DFT-r2SCAN predicts that MgZn3O4 in Cmmm has a directionally averaged lattice thermal conductivity κL at 300 K of 9.942 W/mK and a direction-averaged lattice contribution to the thermal conductivity at 300 K with every element isotopically pure of 10.06 W/mK.